First-principles data

1. fully strained Al₀.₂₅Ga₀.₇₅N epilayer on GaN(0001), Al atom (bonded to 3 N at 1.88 to 1.90 Å; 1.9 Å from the defect's centre; 3.6 Å into the Al0.25Ga0.75N from the interface at the N face (000-1) of GaN) at an N vacancy (charge 0; spin moment 1 μB; 4.1 Å into the Al0.25Ga0.75N from the interface at the N face (000-1) of GaN) in a stack: PBEsol ΔSCF on HSE06 geometries (remark: atoms' shifts narrowly missed their lab check; one small model of the interface; the alloy is an ordered stand-in; includes a move of the unpaired electrons, which photoemission may not show; the frozen core made Al's shifts 12% off in test molecules) contribution of final-state effects to the aluminum 2p XPS peak shift from the mean position inside the Al₀.₂₅Ga₀.₇₅N without the defect -0.60 eV